Simulation summary

BEEF-vdW run on ordered GaP0.25As0.625Sb0.125 [Pm] finished: calculated energy gap between occupied and unoccupied states = 0.104 eV
AM05 run on GaAl2As3 [P3m1], neutral As vacancy (next to 1 Al and 3 Ga), 24-atom cell finished: calculated energy gap between occupied and unoccupied states = 0.000 eV
HSE06+D3(BJ) run on Sb6SeTe8 [P3m1] finished: calculated energy gap between occupied and unoccupied states = 0.165 eV, calculated max. energy gap near EF = 0.365 eV
PBEsol run on zinc telluride (ZnTe) [P6_422], Sn dopant on a Zn site (Sn_Zn), on 1 of 12 sublattice sites finished: calculated energy gap between occupied and unoccupied states = 0.197 eV